formula; space group; system; functional; remark; result
CsKNa2SeTe; P4mm; -; mBEEF; -; atomic volume 34.9 Å³ per atom
monoclinic Ti₆O; C2/m; Pb_Ti center, site fraction 1/24; vdW-DF2; -; DOS near EF (about ±0.4 eV) 1.029 states/eV per atom
triclinic AlGaBi₂V₄O₁₆; P1; -; LAK; doubtful: it includes the strain energy of another functional's geometry; E_form -2.38 eV per atom
orthorhombic Co₆Ga₅Al; Cmmm; (010) surface, 18.1 Å thin film; N12; -; DOS near EF (about ±0.2 eV) 0.553 states/eV per atom
orthorhombic TaNb₅Ru₆; Immm; -; HSE06; doubtful: it includes the strain energy of another functional's geometry; E_form -0.45 eV per atom
β-LiAlH₄; -; -; HSEsol; -; computed band gap 4.85 eV
tetragonal BaZn₂InSn; P4/nmm; (100) surface, 4.6 Å thin film; HISS; doubtful: it includes the strain energy of another functional's geometry; E_surf 0.74 J/m²
Rb2LiTiCl6; P-3m1; (10-10) surface, 12.1 Å film; HSE06; -; E_surf 0.09 J/m²
monoclinic HfZrPtSe₆; Cm; 2D sheet, 2L; HSE12+SOC; -; ionization potential 5.84 eV
tetragonal ZrTiPd₂Cu₂Al₂; P4̄m2; Cu_Ti⁰ center, 32-atom supercell; r2SCAN; -; "average outward relaxation of the first-neighbor shell around the defect -0.049 Å; maximum displacement of a host atom from its unrelaxed position 0.371 Å"
rhombohedral BaMg₂Ag₄Zn; R3̄m; Mg_Ba⁰ center, 32-atom supercell; r2SCAN; -; DOS near EF (about ±0.4 eV) 0.379 states/eV per atom
trigonal MgSc₂SnO₆; P3̄m1; (101̄0) surface, 8.7 Å thin film; mBEEF; doubtful: it includes the strain energy of another functional's geometry; E_surf 0.77 J/m²